{"compound": "VTiS3Se", "space_group": "P3m1, trigonal", "method": "rVV10", "lowest optical phonon at the zone centre (negative if imaginary) [cm⁻¹]": 35.32}
{"compound": "CABB double perovskite", "system": "at 2 gigapascals", "method": "MACE-MPA-0 (machine-learned potential)", "volume [Å³ per atom]": 35.3}
{"compound": "Cu3Sn2Pb", "space_group": "R32, rhombohedral", "method": "PET-OMat-S (machine-learned potential)", "elastic constant C44 [GPa]": 34.13, "Poisson's ratio (Hill average)": 0.316, "longitudinal speed of sound in a polycrystal [km/s]": 3.428, "transverse speed of sound in a polycrystal [km/s]": 1.778, "elastic Debye temperature [K]": 217.6}
{"compound": "Cd3Be2S4Te", "space_group": "R3m, rhombohedral", "method": "r2SCAN meta-GGA", "formation energy [eV per atom]": -0.77}